## As1 Ge1 Ru2 Sr1 [#107], Au incorporated on the Ru sublattice, 1 out of 10
DFT-HSE06 results
near-Fermi-level density of states (DOS, window half-width ≈ 0.4 eV): 0.263 states/eV per atom

## Hf2Ge [I4/mcm], Lu substituting for Hf, 1 in 16
HISS results
near-Fermi-level density of states (DOS, window half-width ≈ 0.4 eV): 0.322 states/eV per atom

## Au2 Nb1 [#191], Zr incorporated on the Nb sublattice, 1 out of 9
r²SCAN-L results
near-Fermi-level density of states (DOS, window half-width ≈ 0.4 eV): 0.366 states/eV per atom

## Ag4 Pd5 [#139], neutral vacancy on the Ag sublattice, 27 atoms per supercell
DFT-r2SCAN results
near-Fermi-level density of states (DOS, window half-width ≈ 0.4 eV): 0.665 states/eV per atom

## Cu2 Ge4 Hf1 Ti1 [#99]
DFT (LDA) results
near-Fermi-level density of states (DOS, window half-width ≈ 0.4 eV): 0.413 states/eV per atom

## ZrNbCN [P3m1]
DFT-r2SCAN results
near-Fermi-level density of states (DOS, window half-width ≈ 0.4 eV): 0.203 states/eV per atom

## Ca1 Ga1 Rh2 Si1 [#107], Al incorporated on the Ga sublattice, 1 out of 5
DFT-r2SCAN results
near-Fermi-level density of states (DOS, window half-width ≈ 0.4 eV): 0.380 states/eV per atom

## La2Pt3AgGe4 [P-4m2], neutral Ge-on-Pt antisite (5-fold site), 30-atom cell
DFT-r2SCAN results
near-Fermi-level density of states (DOS, window half-width ≈ 0.4 eV): 0.395 states/eV per atom